First-principles data

The (310) surface plane of orthorhombic GaAs<sub>5</sub> [Pbam] was studied in r²SCAN+rVV10, where its surface energy equals 0.35 J/m^2.
The (111) surface of RhGa6 [Ccce] was studied in GGA-PBEsol, where its surface energy equals 0.81 J/m^2.
Within r²SCAN, the (10-14) surface plane of hexagonal Ba<sub>3</sub>Pd<sub>2</sub>S [P6<sub>3</sub>/mmc] is found to have a surface energy of 0.48 J/m^2.
The (102) surface plane of tetragonal CaCu<sub>2</sub>Si<sub>2</sub> [I4/mmm] was studied in r²SCAN, where its surface energy equals 1.26 J/m^2.
Within r²SCAN+rVV10, the (10-14) surface of KScS2 [R-3m] is found to have a surface energy of 0.50 J/m^2.
The (110) surface of Cs2AgGaBr4Cl2 [I4/mmm] was studied in r²SCAN+rVV10, where its surface energy equals 0.23 J/m^2.
The (01-14) surface plane of trigonal HgGe<sub>4</sub>Te<sub>5</sub> [P3m1] was studied in r²SCAN+rVV10, where its surface energy equals 0.36 J/m^2.
The (11-20) surface of Mg2InSbTe2 [P63mc] was studied in r²SCAN+rVV10, where its surface energy equals 0.49 J/m^2.
Within r²SCAN, the (0001) surface plane of rhombohedral CaZr<sub>2</sub>Ge<sub>2</sub>O<sub>6</sub>(BO<sub>3</sub>)<sub>2</sub> [R-3] is found to have a surface energy of 0.98 J/m^2.
The (010) surface plane of sanmartinite (zinc tungstate) was studied in r²SCAN, where its surface energy equals 0.47 J/m^2.
Within r²SCAN+rVV10, the (100) surface plane of tetragonal sodium tetraselenophosphate [P-42<sub>1</sub>c] is found to have a surface energy of 0.38 J/m^2.
The (10-11) surface plane of hexagonal Ba<sub>3</sub>HfTa<sub>2</sub>S<sub>9</sub> [P6<sub>3</sub>/mmc] was studied in r²SCAN, where its surface energy equals 0.61 J/m^2.
The (40-41) surface of S [R-3] was studied in r²SCAN+rVV10, where its surface energy equals 0.20 J/m^2.
The (100) surface plane of orthorhombic germanium arsenide [Pnnm] was studied in r²SCAN, where its surface energy equals 0.25 J/m^2.
Within r²SCAN+rVV10, the (100) surface of RbLiHgTe2 [Pnma] is found to have a surface energy of 0.33 J/m^2.
The (11-20) surface plane of rhombohedral lead lutetium tantalate [R3] was studied in r²SCAN, where its surface energy equals 0.96 J/m^2.